Computed values

a-GaZnO (Ga:Zn = 1:2), Zn atom (bonded to 3 O at 1.86 to 1.93 Å), defect-free, quenched sample 5 | HSE06 on r²SCAN geometries (remark: such values missed their lab check; a learned potential made the glass) | ⁶⁷Zn NMR quadrupolar coupling parameter C_Q 57.1 MHz
a-InZnO (In:Zn = 1:5), Zn atom (neighbours O at 1.94, 2.02, 2.03 and 2.15 Å; nearest metal Zn at 2.84 Å; 2.38 Å from the defect) at interstitial H (charge +1; as a hydroxyl; nearest metals Zn at 2.2 Å, Zn at 2.4 Å, Zn at 2.6 Å, Zn at 2.7 Å and In at 2.8 Å) | HSE06 on r²SCAN geometries (remark: such values missed their lab check; a learned potential made the glass) | ⁶⁷Zn NMR quadrupolar coupling parameter C_Q 19.1 MHz | quadrupolar asymmetry parameter ηQ 0.45
a-InGaZnO (In:Ga:Zn = 5:1:3), Zn atom (bonded to 5 O at 1.99 to 2.20 Å), defect-free, quenched sample 5 | HSE06 on r²SCAN geometries (remark: such values missed their lab check; a learned potential made the glass; the sign means little, as η is near 1) | ⁶⁷Zn NMR quadrupolar coupling parameter C_Q -18.1 MHz
a-InZnO (In:Zn = 1:3), Zn atom (bonded to 4 O at 1.89 to 2.08 Å) (the higher in coupling of 2 such), defect-free, quenched sample 6 | r²SCAN (remark: such values missed their lab check; a learned potential made the glass; the sign means little, as η is near 1) | ⁶⁷Zn NMR quadrupolar coupling parameter C_Q -18.2 MHz | quadrupolar asymmetry parameter ηQ 0.93
amorphous Ga-Zn oxide (Ga:Zn = 1:5), Zn atom (bonded to 4 O; 3.86 Å from the defect) at interstitial H (charge -1; as H on metal; nearest metals Zn at 1.6 Å, Ga at 1.7 Å, Ga at 3.1 Å, Zn at 3.2 Å and Zn at 3.4 Å) | HSE06 on r²SCAN geometries (remark: such values missed their lab check; a learned potential made the glass; usually not the lowest form at this charge) | ⁶⁷Zn NMR quadrupolar coupling parameter C_Q -29.2 MHz
a-InGaZnO (In:Ga:Zn = 1:2:1), Zn atom (bonded to 4 O; 3.18 Å from the defect) at an O vacancy holding one H (charge -1; as H on metal; the missing O was bonded to 1 In, 1 Ga and 1 Zn; nearest metals In at 1.6 Å, Zn at 1.9 Å, Ga at 2.1 Å, Ga at 3.1 Å and Ga at 3.3 Å) | HSE06 on r²SCAN geometries (remark: such values missed their lab check; a learned potential made the glass; it may ionize in a larger cell; metals trap two of the electrons, and in HSE06 such forms are almost never as stable as charge +1; includes a lasting rearrangement of the glass) | ⁶⁷Zn NMR quadrupolar coupling parameter C_Q 51.4 MHz
a-InGaZnO (In:Ga:Zn = 2:1:3), Zn atom (bonded to 3 O; to 4 O without the defect; 1.98 Å from the defect) at an O vacancy holding one H (charge -1; as H on metal; the missing O was bonded to 1 In and 3 Zn; nearest metals In at 1.6 Å, Zn at 2.0 Å, Zn at 2.0 Å, Zn at 2.2 Å and Zn at 3.1 Å) | LAK on r²SCAN geometries (remark: such values missed their lab check; a learned potential made the glass; it may ionize in a larger cell; metals trap two of the electrons, and in HSE06 such forms are almost never as stable as charge +1) | ⁶⁷Zn NMR quadrupolar coupling parameter C_Q -11.6 MHz
a-InZnO (In:Zn = 1:2), Zn atom (bonded to 4 O at 1.93 to 2.00 Å), defect-free, quenched sample 4 | HSE06 on r²SCAN geometries (remark: such values missed their lab check; a learned potential made the glass) | ⁶⁷Zn NMR quadrupolar coupling parameter C_Q -14.7 MHz
a-GaZnO (Ga:Zn = 1:1), Zn atom (bonded to 4 O; 2.60 Å from the defect) at interstitial H (charge -1; as a hydroxyl; nearest metals Ga at 2.5 Å, Zn at 2.6 Å, Zn at 2.7 Å, Ga at 2.7 Å and Ga at 3.6 Å) | r²SCAN (remark: such values missed their lab check; a learned potential made the glass; metals trap two of the electrons; includes a lasting rearrangement of the glass) | ⁶⁷Zn NMR quadrupolar coupling parameter C_Q -18.8 MHz | quadrupolar asymmetry parameter ηQ 0.48
a-GaZnO (Ga:Zn = 2:1), Zn atom (bonded to 4 O; to 5 O without the defect; 2.41 Å from the defect) at an O vacancy (charge +2; the missing O was bonded to 2 Ga and 2 Zn; nearest metals Ga at 2.1 Å, Ga at 2.3 Å, Zn at 2.4 Å, Zn at 2.7 Å and Ga at 3.6 Å) | HSE06 on r²SCAN geometries (remark: such values missed their lab check; a learned potential made the glass) | ⁶⁷Zn NMR quadrupolar coupling parameter C_Q -24.6 MHz
amorphous InGaZnO4 of low density (5.53 g/cm³), Zn atom (bonded to 4 O; 3.39 Å from the defect) at interstitial H (charge -1; as H on metal; nearest metals Ga at 1.5 Å, Ga at 2.7 Å, Ga at 2.8 Å, Ga at 3.2 Å and Zn at 3.3 Å) | HSE06 on r²SCAN geometries (remark: such values missed their lab check; a learned potential made the glass; usually not the lowest form at this charge; includes a lasting rearrangement of the glass) | ⁶⁷Zn NMR quadrupolar coupling parameter C_Q -24.9 MHz
amorphous In-Ga-Zn oxide (In:Ga:Zn = 1:4:1), Zn atom (bonded to 4 O; 3.53 Å from the defect) at interstitial H (charge -1; as H on metal; nearest metals Ga at 1.7 Å, Zn at 1.8 Å, Ga at 2.8 Å, Ga at 3.0 Å and Ga at 3.1 Å) | HSE06 on r²SCAN geometries (remark: such values missed their lab check; a learned potential made the glass; usually not the lowest form at this charge) | ⁶⁷Zn NMR quadrupolar coupling parameter C_Q -26.0 MHz
a-InGaZnO (In:Ga:Zn = 1:1:4), Zn atom (bonded to 4 O; 3.30 Å from the defect) at an O vacancy (charge 0; the missing O was bonded to 2 Ga and 2 Zn; nearest metals Ga at 1.5 Å, Ga at 1.6 Å, Zn at 2.5 Å, Zn at 2.8 Å and Zn at 3.3 Å) | r²SCAN (remark: such values missed their lab check; a learned potential made the glass; includes a lasting rearrangement of the glass) | ⁶⁷Zn NMR quadrupolar coupling parameter C_Q -18.9 MHz | quadrupolar asymmetry parameter ηQ 0.75
a-InGaZnO (In:Ga:Zn = 1:3:6), Zn atom (bonded to 4 O at 1.92 to 1.99 Å), defect-free, quenched sample 7 | HSE06 on r²SCAN geometries (remark: such values missed their lab check; a learned potential made the glass) | ⁶⁷Zn NMR quadrupolar coupling parameter C_Q 16.4 MHz